{"compound": "VTeSe₄", "space_group": "C2/m, No. 12", "system": "2D sheet, layer number N = 1", "method": "rVV10", "work function Φ [eV]": 5.52}
{"compound": "TaMoTe4", "system": "Bi substituting for Te (site 2 of 4) in a sheet, 1 in 24", "method": "r²SCAN", "remark": "doubtful", "work function Φ [eV]": 4.91}
{"compound": "Ti₃Nb₂C₄ (001) surface", "space_group": "C2/m, No. 12", "system": "6.5 Å thick film", "method": "r²SCAN", "work function Φ [eV]": 3.43}
{"compound": "Sc₂PTe₂", "space_group": "R3̄m, No. 166", "system": "2D sheet, 2-layer", "method": "LDA", "remark": "doubtful", "work function Φ [eV]": 5.68}